Calculated properties

- rhombohedral KLiNb2O6 (R3m), biaxially strained by +1.6% in the (0001) plane, cell otherwise fixed: SCAN effective mass of electrons 1.81 m_0
- GaGe2SbS5, sheet, on the lattice of ScGe2SbS5: AM05 effective mass of electrons 0.18 m_0
- Hf3S8Zr, two-dimensional crystal: GGA-PBE (remark: doubtful) effective mass of electrons 0.47 m_0
- YScAl2N4 (Pmm2): GGA-PBE effective mass of electrons 0.36 m_0
- Ba2ZrTiO6 (P4/mmm), +3% uniaxial strain along [001]: GGA-PBEsol (remark: doubtful) effective mass of electrons 0.64 m_0
- orthorhombic MoO6W (Cmm2), -1% [100] uniaxial strain: GGA-PBE (remark: doubtful) effective mass of electrons 0.41 m_0
- InAl2P3 (Cm): GGA-PBEsol (remark: doubtful) effective mass of electrons 0.35 m_0
- monoclinic Ge3O8Sn (C2/m): LDA effective mass of electrons 0.23 m_0
- orthorhombic Al3As3InSb (Ima2): LAK effective mass of electrons 0.12 m_0
- orthorhombic zirconium titanate (Pmmn): revTPSS effective mass of electrons 0.95 m_0
- Si3GeO8 (C2): WC effective mass of electrons 0.61 m_0
- monoclinic zirconium oxide (P21/c): GGA-PBE effective mass of electrons 1.41 m_0